Simulation summary

Task: estimate the PBE result for Ni3Fe9Lu2Sb7 in P-6.
Answer: V/N 16.9 Å3/atom

Q: What does MACE-MPA-0 (machine-learned potential) give for V2MnCoAs2 in R3m?
A: The V/N is 14.4 Å3/atom.